Q: What does GGA-PBEsol give for TaTiPb₂O₆ (space group P4/mmm, tetragonal)?
A: The density is 9.667 g/cm³, the mean distance to the nearest neighbour is 2.134 Å, the lattice constant a is 3.988 Å, the lattice constant c is 7.983 Å and the mean distance from the Pb site to its 12 nearest neighbours is 2.825 Å.